DFT results

Compound  Symmetry  Case  Theory  Calculated smallest direct gap [eV]  measured
3C-SiC  F-43m  +1% biaxial strain in the (111) plane  GW (G0W0@PBE)  5.513  unstrained SiC (3C, F-43m): smallest direct gap 5.8 eV (X5v-X1c critical point transition, assigned with band calculation, reflectivity)